Task: estimate the PET-OMAD-S (machine-learned potential) result for rhombohedral InBGaAl2As5 [#160] (remark: without LO-TO splitting).
Answer: highest zone-center phonon frequency 614 cm-1

Task: estimate the revPBE result for rhombohedral CuZr [#166].
Answer: volume 18.4 Å³/atom

Q: What does DFT-LDA give for monoclinic Ni4AuAgSn4 [#6]?
A: The mean distance from the Ni site to its 11 nearest neighbours is 2.671 Å.

Task: estimate the SevenNet-l3i5 (machine-learned potential) result for trigonal Sc2GaN3 [#164].
Answer: bulk modulus 191 GPa

Q: What does DFT (PBEsol) give for tetragonal Li2ZrWO6 [#83]?
A: The formation energy is -2.52 eV/atom.

Task: estimate the MACE-MPA-0 (machine-learned potential) result for trigonal IrCu2Ni [#156].
Answer: bulk modulus 194 GPa

Task: estimate the DFT (PBE) result for orthorhombic PbSnSTe [#25] (+3% biaxial strain in the (001) plane, other dimensions held) (remark: doubtful: the gap is so narrow that the bands may be inverted).
Answer: mean electron effective mass 0.14 m_e

Task: estimate the DFT (PBEsol) result for Heusler MnRu2Si [Fm-3m] (+3% biaxial strain in the (001) plane).
Answer: density of states within about 0.2 eV of the Fermi level 0.581 states/eV per atom, mean Fermi velocity 2.949 10⁵ m/s, spin polarisation near the Fermi level 94.05 %, largest spin moment on one atom 2.884 μB, energy relative to the unstrained cell 29.29 meV/atom and mean in-plane stress, positive in tension 12.37 GPa